Crystal & Space group & System & Functional & Remark & Result \\
\hline
O vacancy near the interface of a-Al2O3 on ML WSe2 & - & 5.8 Å from interface 1 in a-Al2O3, coordinated by 4 Al & HSE06+D3(BJ) & one site in one model; a metastable level; this method missed its lab check & trap energy above the valence band of 1L WSe2, +1/0 transition 1.25 eV; (+1/0) transition level below the conduction band minimum of monolayer WSe2 0.49 eV; (+1/0) charge transition level above the a-Al2O3 VBM 3.56 eV; energy from the +1/0 transition level up to the amorphous Al2O3 CBM 1.87 eV \\
unmodified RuO2 (110) surface & - & ordered monolayer of the carboxylic acid C9H18O2 (R-COOH → RCOO* + H*, R = octyl, H* on a surface anion), areal density 5.1 nm⁻², 2-molecule supercell & rev-vdW-DF2 & not checked against measurements; r2SCAN+rVV10's magnetism here may be an artefact & substrate work function before coating 5.70 eV \\
amorphous indium-zinc oxide (2:1 In:Zn) & - & In atom (bonded to 6 O; 3.86 Å from the defect) at interstitial H (charge -1; as H on metal; nearest metals In at 1.8 Å, In at 1.8 Å, In at 3.2 Å, In at 3.5 Å and In at 3.6 Å) & r2SCAN & not checked against measurements; a learned potential made the glass; usually not the lowest form at this charge; includes a lasting rearrangement of the glass; without the cell's charged background, about 0.2 eV higher per unit of positive charge; with the core hole its sign may differ & initial-state ΔBE(In 1s) vs. the In mean in the defect-free film 0.15 eV; In 1s binding energy shift without final-state effects, relative to the same atom in the absence of the defect 0.00 eV \\
non-crystalline In2O3 & - & In atom (bonded to 5 O; 2.98 Å from the defect) at interstitial H (charge -1; as a hydroxyl; nearest metals In at 2.6 Å, In at 2.7 Å, In at 2.8 Å, In at 2.8 Å and In at 2.9 Å) & r2SCAN & not checked against measurements; a learned potential made the glass; metals trap two of the electrons, and in HSE06 such forms are almost never as stable as charge +1; includes a lasting rearrangement of the glass; without the cell's charged background, about 0.2 eV higher per unit of positive charge; with the core hole its sign may differ & initial-state ΔBE(In 1s) vs. the In mean in the defect-free film 0.09 eV; In 1s binding energy shift without final-state effects, relative to the same atom in the absence of the defect 0.01 eV \\
fully Si–OH terminated 4H-SiC(0001) surface & - & reaction O-H* + Ti(NMe2)4 → O-Ti(NMe2)3* + HNMe2 (first ligand exchange), slab model with a 0.98 nm² lateral cell & rev-vdW-DF2//r2SCAN+rVV10 & r2SCAN+rVV10 missed its lab check on barriers; on the hexagonally stacked one of this polytype's two terraces & activation barrier relative to the adsorbed state 0.17 eV; transition state energy with respect to the isolated reactants -0.43 eV; energy barrier of the reverse surface reaction, from adsorbed products 0.14 eV \\
WC & P-6m2 & WC-type structure, in shear on (0001) along [2-1-10], other stresses relaxed & PBEsol & the same calculation in r2SCAN missed its lab check; in r2SCAN an instability sets in before the peak & ideal shear strength τ_max (first peak of true stress vs. strain) 46.1 GPa \\
AlH3(N(CH3)3) adsorbed on Al/Ir-terminated IrAl(110) precovered with 9.8 F per nm² & - & slab area 1.02 × 10⁻¹⁴ cm² per cell & rev-vdW-DF2 & this method missed its lab check on clean surfaces; the surface itself rearranges; a bond is so stretched that an adsorbate may be little more than its pieces; the layer rearranges into a lower form than its reference; it may split as it lands; the layer has a lower arrangement that the search missed; the search may have missed a lower arrangement of the layer; may include a further rebuilding of the surface & Ead (negative = bound) -4.94 eV \\
the reaction Ti(CH3)2Cp2* → Ti(CH3)2(Cp)* + (Cp)* on Si-terminated C54-TiSi2(111) precovered with 5.5 I per nm² & - & 1.82 nm² cell & harmonic transition-state theory on RPBE//rev-vdW-DF2 & DFT didn't follow the whole path; may be too fast, as any rise to the separated fragments isn't counted & log10(sr) at 300 °C, with sr the reactive sticking coefficient without blocking by the layer -27.0 \\
B on Si's site near the interface of pseudomorphic Si0.75Ge0.25 on Si(001) & - & d_int = 3.4 Å (in Si0.75Ge0.25, from interface #1) & HSE06 & one site in one model; shallow levels aren't counted & stable charge from the valence band maximum to the conduction band minimum of Si0.75Ge0.25 -1 e \\
bare Mo(110) & - & band of the rock of CH3 bonded to N (the 3rd highest in wavenumber of 4 such; one mode per cell) at the reacting site before the step NMe2* → MeN=CH2* + H* (earlier: NMe2 is adsorbed alone), 1.1 nm² cell & PBEsol & not checked against measurements & out-of-plane IR intensity per cell 0.0 km/mol \\
glassy GeSe2 & - & one H2O molecule, lowest-energy solute site in one amorphous cell, centred 2.98 Å from the nearest atom of the solute-free host, minimum solute–host separation r(H–Se) = 2.59 Å & r2SCAN on r2SCAN+rVV10 geometries & not checked against measurements; a learned potential made the glass & insertion energy (from the gas phase, negative when bound) -0.33 eV \\
Ru(Me-amd)2(CO)2 adsorbed on Ru/Si-terminated CsCl-type RuSi(110) & - & Me-amd: N,N'-dimethylacetamidinate & rev-vdW-DF2 & - & maximum Ru-C bond length within the adsorbate 2.13 angstrom; maximum C-O bond length within the adsorbate 1.19 angstrom \\
ferroelectric orthorhombic HfO2 & - & Si–Al defect pair (Si_Hf–Al_Hf), charge 0, spin 1/2, about C1 symmetry, nucleus: O with 1 Al at 1.89 Å and 2 Hf at 2.07 to 2.20 Å, 2.38 Å from the atom with the most spin & r2SCAN on HSE06 geometries & a lower, rearranged state exists; the electron may be partly the host's own & electric quadrupole interaction constant eQV_zz/h of O-17 -1.45 MHz; local spin population from Voronoi analysis 0.191 electrons \\
zinc-blende GaAs & F-43m & As on Ga's site next to B on Ga's site, charge +1, Cs symmetry, local vibrational mode: the highest of 3 & r2SCAN & - & ¹¹B→¹⁰B isotope shift of the harmonic frequency for the defect's B atom 22.8 cm-1 \\
In-Ga-Zn oxide (amorphous, 3:1:1 metal atomic ratio) & - & In atom (bonded to 5 O; 3.57 Å from the defect) at interstitial H (charge -1; as H on metal; nearest metals Ga at 1.8 Å, In at 1.9 Å, Zn at 3.0 Å, In at 3.4 Å and In at 3.4 Å) & LAK on r2SCAN geometries & such values missed their lab check, which had only other elements; a learned potential made the glass; usually not the lowest form at this charge & ¹¹⁵In nuclear quadrupole coupling constant (C_Q) -214 MHz \\
oxidation of the Ge–Ge bond in the Ge model cluster Ge(OH)2F-GeH3 by aqueous H2O2 & - & stepwise oxidative pathway, 1 M etchant, 3 added explicit waters & LC-ωPBE-D3(BJ)/SMD//B3LYP-D4 & this method missed its lab check & G_rel of the reactant complex (RC) at 25 °C, with the infinitely separated reactants set to zero 26.5 kJ/mol; ΔGIM relative to the sum of the isolated reactants (adduct intermediate, T = 25 °C) 51.1 kJ/mol; Gibbs free energy of TS2 (Ge–O formation, Ge–Ge and O–O cleavage, H transfer) relative to the separated reactants at 25 °C 139.3 kJ/mol; free energy of the product complex with respect to the isolated reactants at 25 °C -337.8 kJ/mol \\
amorphous indium-gallium oxide (1:5 In:Ga) & - & In atom (neighbours O at 2.11, 2.14, 2.16 and 2.19 Å; H at 2.33 Å; nearest metal Ga at 2.85 Å; 2.17 Å from the defect) with the most spin in its sphere at an O vacancy with one H 2.8 Å away (charge 0; as H on metal; the missing O was bonded to 1 In and 2 Ga; the metals nearest to the vacant site are Ga at 2.1 Å, In at 2.2 Å, Ga at 2.6 Å, In at 2.8 Å and Ga at 3.2 Å) & HSE06 on r2SCAN geometries & a learned potential made the glass; this form is never the stable one in HSE06 & s-projected atomic spin population (PAW sphere) 0.165 electrons; p-orbital spin population in the atom's PAW sphere 0.068 electrons; d-orbital spin population in the atom's PAW sphere 0.012 electrons \\
O/Ta(110) with 1.1 O atoms nm⁻² adsorbed on the originally clean surface & - & periodic surface cell, 0.92 nm² in area & r2SCAN+rVV10 & - & number of cleaved back bonds in the supercell 0 \\
amorphous In-Ga-Zn oxide (In:Ga:Zn = 3:2:1) & - & O atom (bonded to 2 In and 2 Ga; 3.85 Å from the defect) at an O vacancy holding one H (charge -1; as H on metal; the missing O was bonded to 2 In and 1 Ga; nearest metals Ga at 1.7 Å, In at 1.8 Å, In at 2.2 Å, Ga at 3.1 Å and Ga at 3.4 Å) & r2SCAN & not checked against measurements; a learned potential made the glass; it may ionize in a larger cell; metals trap two of the electrons, and in HSE06 such forms are almost never as stable as charge +1; without the cell's charged background, about 0.2 eV higher per unit of positive charge; with the core hole its sign may differ & initial-state ΔBE(O 1s) vs. the O mean in the defect-free film 0.10 eV; O 1s binding energy shift without final-state effects, relative to the same atom in the absence of the defect -0.19 eV \\
surface step H2* + Cl* → HCl* + H* on the mixed Co/Si-terminated CoSi(100) surface carrying 8.5 preadsorbed Cl per nm² & - & slab area 1.17 × 10⁻¹⁴ cm² per cell & optB88-vdW//rev-vdW-DF2 & the same calculation in rev-vdW-DF2 missed its lab check on clean surfaces' barriers; the surface itself rearranges; the layer rearranges into a higher form than its reference, and a lower one may exist; the barrier may be too high, as the path starts above the reactants' lowest state & reaction barrier referenced to the separately adsorbed reactants 0.87 eV \\
an adlayer of CN on Al/Cu-terminated η2-CuAl(001) (axes b < c < a) & - & 1.23 nm² cell & RPBE//rev-vdW-DF2 & not checked against measurements; lies above a mixture of thinner and denser layers in rev-vdW-DF2 & adlayer formation energy per adsorbate at 4.9 nm⁻², from CH4(g), NH3(g) and H2(g) 2.64 eV \\
reaction CH3N(CH)CH3* → N(CH3)2* + CH* on Al/Cu-terminated θ-CuAl2(101) & - & - & harmonic transition-state theory on r2SCAN+rVV10//rev-vdW-DF2 & the same calculation in rev-vdW-DF2 missed its lab check on barriers & log10 of the rate constant of the forward reaction in s⁻¹ at 200 °C 5.0; log10 of the rate constant of the forward reaction in s⁻¹ at 300 °C 6.6; log10 of the rate constant of the forward reaction in s⁻¹ at 400 °C 7.7; log10 kb (s⁻¹ per site, unit coverages) at 300 °C 0.0 \\
scandium-doped HfO2 in the polar Pca2_1 phase, Sc on 6.25% of cation sites with compensating V_O on 1.56% of O sites & - & (111) film, -1% biaxial strain, Hf30Sc2O63 SQS cell, homogeneous polarization switching via the tetragonal phase & PBEsol & the same calculation in r2SCAN+rVV10 missed its lab check; real films switch at far lower fields & intrinsic coercive field from the maximum slope of the switching path, forward 15.3 MV/cm; ideal coercive field from the steepest point of the switching energy profile, backward 13.5 MV/cm \\
hydrolytic cleavage of the cadmium–tellurium bond of the CdTe model compound Cd(OH)(H2O)2-TeH by H3O⁺ in aqueous acid & - & 3 additional explicit water molecules, 1 M etchant, hydrolysis & r2SCAN-D4/SMD//B3LYP-D4 & this method missed its lab check; the metal has fewer neighbors than in many solids, so may react far more easily than its film; the metal may hold too few waters; ωB97M-V's barriers on metals are below measured ones & effective activation Gibbs energy at 25 °C (maximum rise above the lowest preceding minimum, reactants included) 52.2 kJ/mol; base-10 logarithm of the per-bond Eyring rate in s⁻¹ at 25 °C and an etchant concentration of 1 mol L⁻¹ 3.7 \\
barium-doped HfO2 in the polar Pca2_1 phase, Ba on 6.25% of cation sites with compensating V_O on 3.12% of O sites & - & ε_biax = -2%, (001) film, one Hf30Ba2O62 SQS, monodomain, axes: 1 long, 3 along P (P = 0 in fluorite) & PBEsol & not checked against measurements & piezoelectric constant e33 -0.93 C m⁻²; piezoelectric constant e31 -0.91 C m⁻²; piezoelectric constant e32 -1.73 C m⁻²; piezoelectric constant e15 -0.08 C m⁻²; piezoelectric constant e24 0.58 C m⁻² \\
Mo3Si & Pm-3n & free-standing 0.59 nm diameter [111] nanowire, 16 atoms per repeat, as Mo12Si4 & r2SCAN & magnetic here, unlike the bulk, perhaps spuriously; functionals differ widely on its moments & largest local magnetic moment on any atom 0.34 μ_B; minimum atomic magnetic moment m_min (negative when opposite to the largest moment) -0.27 μ_B; Σμ_i over all atoms in the 16-atom cell 0.03 μ_B \\
Si & - & Bi–Bi defect pair (Bi_Si–Bi_Si), charge state 0 & r2SCAN & such values missed their lab check; one k-point can split like atoms by about 0.3 eV; the frozen core may make Si's shifts 10 to 20% too large & initial-state contribution to the Si 2p XPS binding-energy shift from the pristine crystal, averaged over 3 atoms 4.8 Å from the defect centre 0.09 eV; initial-state contribution to the Si 2p XPS binding-energy shift from the pristine crystal, averaged over 3 atoms 6.3 Å from the defect centre -0.13 eV \\
a 3-atom Sb cluster on bare Ge(100), with buckled dimers (p(2×2)) & - & lowest form found, unreacted with the surface & PBEsol & the same calculation in r2SCAN+rVV10 missed its lab check & cohesive energy per atom of the adsorbed cluster, including its bonding to the surface, vs. free atoms (positive = bound) 3.24 eV \\
monoclinic ZrO2 & - & Zr-site Ga (Ga_Zr), spin magnetic moments of 3 and 2 μB in charge states +2 and +1, respectively & r2SCAN & the same atoms are lower as another defect; one charge would lose its carrier to a band; such values missed their lab check & effective vibrational energy ħΩ of the charge +2 state along the +2/+1 configuration coordinate 21 meV; relaxation energy in charge state +1, from the equilibrium geometry of charge state +2 0.70 eV; electron–phonon coupling strength (Huang–Rhys factor) in charge state +1, from the geometry of charge state +2 18; effective vibrational energy ħΩ of the charge +1 state along the +2/+1 configuration coordinate 29 meV; FWHM at 0 K of the luminescence from electron capture by a centre of charge +2 0.43 eV \\
single H adatom on 1L h-BN & - & - & PBEsol & the same calculation in r2SCAN+rVV10 missed its lab check on barriers & minimum activation energy for surface diffusion by hopping 0.133 eV \\
rutile TiO2 & P42/mnm, #136 & H–Al defect pair (H_i–Al_Ti), charge -1, spin 1/2, about C1 symmetry, nucleus: O with 3 Ti at 1.88 to 2.04 Å, 2.04 Å from the atom with the most spin & HSE06 & - & isotropic hyperfine parameter a for ¹⁷O 5.62 MHz; anisotropic ¹⁷O hyperfine coupling constant b (A∥ = a + 2b) -2.52 MHz; electric quadrupole interaction constant eQV_zz/h of O-17 1.35 MHz; η_EFG 0.86; local spin population from Voronoi analysis 0.015 electrons; s-projected spin magnetization within the atom's PAW sphere -0.001 electrons \\
amorphous Ga-Zn oxide (Ga:Zn = 1:1) & - & Zn atom (bonded to 4 O; 3.76 Å from the defect) at an O vacancy (charge 0; the missing O was bonded to 1 Ga and 2 Zn; nearest metals Ga at 1.5 Å, Zn at 1.6 Å, Zn at 1.8 Å, Zn at 2.9 Å and Zn at 3.8 Å) & HSE06 on r2SCAN geometries & such values missed their lab check; a learned potential made the glass; the sign means little, as η is near 1 & C_Q(⁶⁷Zn) -10.8 MHz \\